Calculated properties

a-SiO2 (4.1 OH/nm²), W(CO)6 adsorbed, 1.45 nm² of surface per supercell by ωB97M-V//r2SCAN+rVV10 (remark: not checked against measurements; one patch of a glass that a learned potential made; the slab has a lower form) => molecular E_ads, negative for exothermic adsorption -0.79 eV